We ran r2SCAN+rVV10 on SrCaZnSbAs (Cmc2₁) and found that its formation energy is -1.0 eV/atom.

When SrMgAu₂Ga₂ (P3̄m1) is calculated with r²SCAN, the formation energy is -0.6 eV/atom.